| Crystal | Space group | System | Functional | Remark | Surface energy [J/m2] |
|---|---|---|---|---|---|
| (110)-oriented AgBa₅ surface | P4/mmm | thickness t = 8.8 Å | r2SCAN+SOC | doubtful: it includes the strain energy of another functional's geometry | 0.34 |
| (001)-oriented Re₄YSi₂ surface | P4₂/mnm | thickness t = 6.2 Å | DFT-HSE06 | doubtful: it includes the strain energy of another functional's geometry | 3.17 |
| RbInPo | Cmcm | (001) surface, 5.5 Å film | DFT-r2SCAN | - | 0.27 |
| Rh2CoSe6 | C2/m | (110) surface, 7.2 Å film | DFT-PBEsol | - | 1.24 |
| (010)-oriented HgCdMgS₃ surface | Imm2 | thickness t = 8.2 Å | DFT-r2SCAN | - | 0.44 |
| (110)-oriented AuCsC₂ surface | P4/mmm | thickness t = 16.7 Å | DFT-r2SCAN | - | 0.14 |
| Sc4RuPd3 | P4/mmm | (110) surface, 6.8 Å film | SevenNet-0 (machine-learned potential) | - | 1.10 |
| (10-11)-oriented Zn₂Pt₃ surface | R-3m | thickness t = 7.3 Å | BEEF-vdW | doubtful: it includes the strain energy of another functional's geometry | 1.51 |
| Sc2AsS | R-3m | (11-20) surface, 3.7 Å film | DFT-HSE06 | doubtful: it includes the strain energy of another functional's geometry | 1.11 |
| Cd2HgSSe2 | Cmc21 | (100) surface, 12.8 Å film | MS1 | doubtful: it includes the strain energy of another functional's geometry | 0.25 |
| (001)-oriented orthorhombic perovskite InYO₃ surface | - | thickness t = 8.2 Å | DFT (LDA) | doubtful: it includes the strain energy of another functional's geometry | 1.55 |
| LuCoH3 | Cmcm | (100) surface, 5.3 Å film | DFT-HSE06 | doubtful: it includes the strain energy of another functional's geometry | 0.97 |
| (110)-oriented Co₈V surface | I4/mmm | thickness t = 5.2 Å | DFT-r2SCAN | doubtful | 2.48 |
| (110)-oriented Pt₄W surface | I4/m | thickness t = 8.8 Å | DFT-PBEsol | - | 2.57 |
| (010)-oriented InPt₂Sr₂ surface | C2/c | thickness t = 11.9 Å | r2SCAN+SOC | doubtful: it includes the strain energy of another functional's geometry | 1.02 |
| (001)-oriented WMg₃N₃ surface | Cmcm | thickness t = 8.9 Å | vdW-DF-cx | doubtful: it includes the strain energy of another functional's geometry | 1.33 |
| (100)-oriented ZnHfMg surface | P4/nmm | thickness t = 6.4 Å | BEEF-vdW | - | 1.38 |
| (010)-oriented SnAg₅Se₆ surface | C2/m | thickness t = 17.3 Å | PET-OMat-S (machine-learned potential) | - | 0.38 |
| (100)-oriented YLiS₂ surface | I4₁/amd | thickness t = 10.8 Å | DFT-r2SCAN | - | 0.52 |
| (100)-oriented LuHOSe surface | P2₁/m | thickness t = 10.1 Å | optPBE-vdW | doubtful: it includes the strain energy of another functional's geometry | 0.57 |
| (001)-oriented AlRu₆Ti₅ surface | Immm | thickness t = 6.4 Å | r2SCAN+SOC | doubtful: it includes the strain energy of another functional's geometry | 2.95 |
| (001)-oriented Y₂Ge₃ surface | Immm | thickness t = 4.2 Å | DFT-r2SCAN | - | 1.80 |
| (100)-oriented Nb₂Te₃ surface | C2/m | thickness t = 6.2 Å | DFT (LDA) | doubtful: it includes the strain energy of another functional's geometry | 0.25 |
| (100)-oriented ReCs₂FBr₅ surface | I4mm | thickness t = 3.7 Å | r2SCAN+D3(BJ) | not the ground state | 0.19 |